According to HSE06, Ba3SrSn2Te6 (space group Cm) (remark: doubtful: it includes the strain energy of another functional's geometry) has an alloy formation enthalpy from the P-3m1 parent compounds Ba2SnTe3 and Sr2SnTe3 of 1.657 meV per atom.